[DFT (PBEsol)] SmNiO3 (Pm-3m), started as Pm-3m: unit-cell parameter a = 3.729 angstrom, ρ_calc = 8.232 g/cc, average nearest-neighbor distance ⟨d_NN⟩ = 2.019 angstrom, shortest interatomic distance involving Ni = 1.865 angstrom
[DFT (r2SCAN)] Pu-Rh-Ga compound PuRhGa (P-62m) (remark: not the ground state): magnetic moment = 1.72 Bohr magnetons per atom